{"compound": "ZrTaMo₂S₈", "space_group": "P6̄m2", "system": "As at the S position (As(S)) (site 1 of 4), on 1 of 32 sublattice sites", "method": "MS0", "remark": "doubtful: it includes the strain energy of another functional's geometry", "energy of substitution [eV]": 2.5}
{"compound": "GeSbF₅", "space_group": "P1", "system": "Bi at the Sb position (Bi(Sb)) (site 1 of 2), on 1 of 4 sublattice sites", "method": "r2SCAN+D3(BJ)", "remark": "doubtful: it includes the strain energy of another functional's geometry", "energy of substitution [eV]": -0.5}
{"compound": "ordered In₀.₄Al₀.₆P", "space_group": "C2", "system": "Sn at the In position (Sn(In)), on 1 of 6 sublattice sites", "method": "MS0", "remark": "doubtful: it includes the strain energy of another functional's geometry", "energy of substitution [eV]": 1.6}
{"compound": "Mg10Zn3Ga3", "space_group": "P-62m", "system": "Sn substituting for Mg (next to 3 Ga, 2 Mg and 3 Zn), 1 in 20", "method": "PET-OMat-S (machine-learned potential)", "energy of substitution [eV]": 0.4}
{"compound": "Y₃Ag₂Al₇", "space_group": "C2/m", "system": "Zn at the Al position (Zn(Al)) (6-fold site), on 1 of 21 sublattice sites", "method": "HSE06", "energy of substitution [eV]": 0.3}
{"compound": "Rh₃P₂", "space_group": "C222", "system": "Bi at the P position (Bi(P)), on 1 of 12 sublattice sites", "method": "r2SCAN", "energy of substitution [eV]": 1.7}
{"compound": "In₈P₄As₃Sb", "space_group": "Cm", "system": "Sn at the In position (Sn(In)) (site 7 of 8), on 1 of 16 sublattice sites", "method": "TM", "remark": "doubtful: it includes the strain energy of another functional's geometry", "energy of substitution [eV]": 0.8}
{"compound": "ilmenite NiTiO₃", "space_group": "R3̄", "system": "Pt at the Ni position (Pt(Ni)), on 1 of 8 sublattice sites", "method": "r2SCAN", "remark": "not the ground state", "energy of substitution [eV]": 3.9}
{"compound": "ScGa₃Al₃N₇", "space_group": "Cm", "system": "Ge at the Al position (Ge(Al)) (site 2 of 3), on 1 of 9 sublattice sites", "method": "LDA", "remark": "doubtful: it includes the strain energy of another functional's geometry", "energy of substitution [eV]": 3.9}
{"compound": "MgO₂", "space_group": "Pa3̄", "system": "Ca at the Mg position (Ca(Mg)), on 1 of 16 sublattice sites", "method": "WC", "remark": "doubtful: it includes the strain energy of another functional's geometry", "energy of substitution [eV]": -0.5}
{"compound": "NiAs-type PtSn", "system": "Fe at the Pt position (Fe(Pt)), on 1 of 16 sublattice sites", "method": "r2SCAN+rVV10", "remark": "doubtful: it includes the strain energy of another functional's geometry", "energy of substitution [eV]": 1.6}
{"compound": "cristobalite-type PNO", "space_group": "I2₁2₁2₁", "system": "As at the P position (As(P)), on 1 of 12 sublattice sites", "method": "PBEsol", "remark": "doubtful: two programs disagree under PBEsol", "energy of substitution [eV]": 3.2}